First-principles data

According to DFT (PBEsol), the band of the symmetric Si-H stretch of SiH3 bonded to Si (one mode per cell) at the reacting site before the step Si2H5* → SiH* + SiH4(g) (at two bonded surface atoms (Si-Si2H5 and Si-H)) on otherwise hydrogen-covered silicon (110) face (cell covering 1.3 square nanometres) has a wave number (harmonic) of 2134 cm^-1.